Compound, Space group, Case, Theory, Calculated smallest direct gap [eV]
anticotunnite Li2O, -, "(100) plane strained biaxially by +3%, remaining dimensions unchanged", MN15, 8.584
KIrTe2, R-3m, -, GW (G₀W₀@HSE06), 1.995
ZrTeSe4, C2/m, -3% biaxial strain in the (100) plane, GW (G₀W₀@r²SCAN), 0.959
ordered Hf0.5Zr0.5GeO4, C2/m, -, r2SCAN, 2.094